Crystal, Symmetry, Theory, Remark, ΔEf [eV per atom]
GaCN2, P6_3/mmc, revPBE, doubtful: it includes the strain energy of another functional's geometry, 0.25
CdZn3O4, Cm, LAK, doubtful: it includes the strain energy of another functional's geometry, -1.65
sulvanite-type copper tantalum sulfide, P-43m, r2SCAN, -, -0.73
AlSiGeNbO8, I-4m2, PBEsol, -, -2.47
Zn2AsBr, R-3m, PBE, -, -0.25
Y2GeHfO7, Cm, r2SCAN, -, -3.29
Ga4AsSb3, Amm2, PET-OMAD-S (machine-learned potential), -, -0.15
GaAlPSb, P3m1, PBE, -, -0.23